Computed values

With HSE06, we obtain for the (010) face of monoclinic Cu3 F2 O2 (P2₁/c, monoclinic) (6.0 Å thick layer) (remark: doubtful: two programs disagree under PBEsol) a largest spin moment on one atom of 0.764 μB.